Within r2SCAN meta-GGA, a dilute As solute in WSi2 (Cccm) is found to have an enthalpy of dissolution per As atom of 1.26 eV, an E_sol(As) at the solubility limit of 1.29 eV, a relaxation volume of the As solute of 3.2 Å^3 and a change in heat of solution ΔH_sol on going from the elemental reference to saturation of 0.03 eV.